DFT results

Crystal, Symmetry, Case, Theory, Remark, Result, experiment
Ba2CuSe3, "P-6, #174", -, PBE+D3, doubtful: it includes the strain energy of another functional's geometry, E_form -0.99 eV atom⁻¹, -
HfZrSi2O8, "I-4m2, #119", uniaxial strain ε = +1.2% along [100], PET-MAD-S 1.6 (machine-learned potential), -, strain energy 1.773 meV atom⁻¹; uniaxial stress σ (positive in tension) 4.267 GPa, -
Pd2Si, I4/mmm, -, MACE-MPA-0 (machine-learned potential), doubtful; without LO-TO splitting, highest phonon wavenumber at q = 0 (without LO–TO splitting) 293 1/cm, -
TaW2MoS8, "Pmm2, #25", uniaxial strain ε = +2.4% along [100], PBE+D3(BJ), -, average volume per atom 17.9 A^3/atom, -
AuCu5Sn6, "P-3m1, #164", "+1.5% [0001] uniaxial strain, lateral dimensions fixed", optB86b-vdW, -, density of states N(E) averaged over approximately EF ± 0.4 eV 0.335 states/eV per atom, -
Mg6MnZnO8, "P4/mmm, #123", -, PBE+U, -, "calculated band gap on the k-point mesh, which may exceed the true gap (0 if below 0.1 eV) 0.91 eV", -
cesium tin(IV) iodide double perovskite, -, -, PBE+D3(BJ), without LO-TO splitting, highest phonon wavenumber at q = 0 (without LO–TO splitting) 151 1/cm, -
wurtzite gallium arsenide, "P6_3mc, #186", "+1.5% [0001] uniaxial strain, lateral dimensions fixed", WC, doubtful: the gap is so narrow that the bands may be crossed or inverted, calculated energy band gap 0.11 eV, GaAs (phase not stated): band gap = 1.43 eV (low-temperature grown)